{"compound": "gaseous Ru(Me-amd)2(CO)2", "system": "name: dicarbonylbis(N,N'-dimethylacetamidinato)ruthenium", "method": "ωB97M-V//ωB97X-D3(BJ)", "change in the cation's energy on relaxing from the neutral's geometry [eV]": -0.30}
{"compound": "amorphous In-Zn-O with In:Zn = 1:1", "system": "O atom (bonded to 2 In and 2 Zn at 1.97 to 2.25 Å), defect-free, quenched sample 1", "method": "HSE06 on r2SCAN geometries", "remark": "such values missed their lab check; a learned potential made the glass", "quadrupole coupling C_Q of ¹⁷O [MHz]": 0.74}
{"compound": "gaseous ZnHI", "system": "name: hydridoiodozinc", "method": "PBE0-D3(BJ)//ωB97X-D3(BJ)", "remark": "not checked against measurements", "vertical ionization energy [eV]": 9.71, "adiabatic ionization energy [eV]": 9.56, "adiabatic electron affinity [eV]": 0.55}
{"compound": "gas-phase reaction Sn(iPr)Cl3 → SnCl3 + iPr", "method": "a collision-limit estimate on CCSD(T)//PBE0-D3(BJ)", "remark": "not checked against measurements", "log10 of an upper bound on the high-pressure rate constant in s⁻¹ (200 °C)": -10.1, "log10 of an upper bound on the high-pressure rate constant in s⁻¹ (300 °C)": -4.9, "log10 of an upper bound on the high-pressure rate constant in s⁻¹ (400 °C)": -1.2}